| formula | space group | case | functional | remark | formation energy per atom [eV/atom] | experiment |
|---|---|---|---|---|---|---|
| HfO$_{6}$PbSrTi | F$\bar{4}$3m, #216 | - | DFT (PBE) | - | -2.82 | - |
| LaYAl2O6 | R32 | - | DFT (PBE) | - | -3.26 | - |
| TiMoN2 | P63/mmc | - | DFT-LDA | - | -1.44 | - |
| S$_{5}$Ta$_{2}$ | Cmmm, #65 | - | WC | doubtful: it includes the strain energy of another functional's geometry | -0.67 | - |
| GaAlP2 | R3m | - | PBE+D3 | - | -0.59 | - |
| NW | P6$_{3}$/mmc, #194 | - | DFT-LDA | - | -0.65 | NW (δ, WC-type, P-6m2): formation enthalpy = -24.5 kJ/mol (298 K) |
| ordered Mg$_{0.5}$Zn$_{0.5}$Br$_{2}$ | Cmmm, #65 | - | SevenNet-l3i5 (machine-learned potential) | - | -1.19 | - |
| CaO$_{6}$SrZr$_{2}$ | P4/mmm, #123 | - | DFT (PBEsol) | - | -3.25 | - |
| Al$_{2}$LaO$_{6}$Pb | R32, #155 | - | DFT (PBE) | doubtful: it includes the strain energy of another functional's geometry | -2.49 | - |
| layered perovskite Br$_{9}$Cs$_{3}$Sb$_{2}$ | - | - | DFT (PBE) | - | -1.30 | - |
| NbO$_{2}$ | I4$_{1}$/amd, #141 | - | revTPSS | doubtful: it includes the strain energy of another functional's geometry | -2.49 | NbO2 (deformed rutile, I41/a): formation enthalpy = -190.4 kcal/mol (298.15 K, third-law analysis of data at 1673-1823 K, H2 reduction equilibrium) |
| berndtite (S$_{2}$Sn) | P$\bar{3}$m1, #164 | - | DFT-LDA | doubtful: it includes the strain energy of another functional's geometry | -0.52 | formation enthalpy = -153.6 kJ/mol, or -0.5307 eV/atom (hexagonal, 298.15 K) |
| Se$_{2}$Ti | - | nanosheet | SevenNet-0 (machine-learned potential) | - | -1.14 | - |
| HfO$_{6}$Pb$_{2}$Sn | P4/mmm, #123 | - | DFT (PBEsol) | - | -2.05 | - |
| FeSe$_{4}$Ta | P$\bar{6}$m2, #187 | - | PET-OMat-S (machine-learned potential) | doubtful: it includes the strain energy of another functional's geometry | -0.48 | - |
| O$_{6}$RbRu$_{2}$Sb | P4/mmm, #123 | - | DFT (PBE) | - | -0.96 | - |
| GeInSbTe$_{4}$ | I$\bar{4}$m2, #119 | - | r2SCAN meta-GGA | - | -0.08 | - |
| AuCl$_{4}$Tl | C2/m, #12 | - | RPBE | doubtful: it includes the strain energy of another functional's geometry | -0.36 | - |
| AlAs$_{3}$GaIn | P3m1, #156 | - | DFT (PBEsol) | - | -0.29 | - |
| LaO$_{6}$Sc$_{2}$Y | Pm, #6 | - | WC | doubtful: it includes the strain energy of another functional's geometry | -3.60 | - |
| HfTiI8 | P2 | - | DFT-LDA | doubtful: it includes the strain energy of another functional's geometry | -1.22 | - |
| Ba$_{2}$InO$_{6}$Os | Fm$\bar{3}$m, #225 | - | DFT-LDA | not the ground state; doubtful: it includes the strain energy of another functional's geometry | -2.27 | - |
| Cd$_{7}$S$_{4}$Se$_{3}$ | R3m, #160 | - | r2SCAN meta-GGA | - | -0.77 | - |
| Al$_{8}$Co$_{3}$Ni$_{5}$ | Pmmm, #47 | - | DFT (PBEsol) | - | -0.65 | - |
| BaNaNbO$_{6}$Zr | F$\bar{4}$3m, #216 | - | DFT-LDA | - | -3.24 | - |
| La2MnCoO6 | R-3 | - | DFT (PBE) | - | -2.48 | - |
| Co$_{3}$Fe$_{5}$Pt$_{2}$ | P4/mmm, #123 | - | PET-OMat-S (machine-learned potential) | - | -0.11 | - |
| hexagonal CW | - | - | DFT (PBEsol) | - | -0.24 | formation enthalpy = -37.7 kJ/mol (298 K) |
| CrWO2 | P-6 | - | DFT (PBE) | - | -0.76 | - |
| SrFeNSe2 | P4/mmm | - | DFT (PBE) | - | -0.45 | - |
| Ba2InSbO6 | P4/mmm | - | MACE-MPA-0+D3(BJ) (machine-learned potential) | - | -2.34 | - |
| TaReS4 | P-6m2 | - | SevenNet-0 (machine-learned potential) | doubtful: it includes the strain energy of another functional's geometry | -0.67 | - |